Q: What does r2SCAN give for P_Ga in GaP (charge state 0)?
A: The QTAIM charge of a single P atom 0.6 Å away from the defect centre is -0.03 e, the mean Bader charge on 3 P atoms at 2.2 Å from the defect centre is -0.55 e, the QTAIM charge of a single P atom 2.8 Å away from the defect centre is -0.76 e, the mean Bader charge on 3 Ga atoms at 3.4 Å from the defect centre is 0.81 e, the mean Bader charge on 2 Ga atoms at 3.9 Å from the defect centre is 0.80 e and the mean Bader charge on 3 P atoms at 4.0 Å from the defect centre is -0.79 e.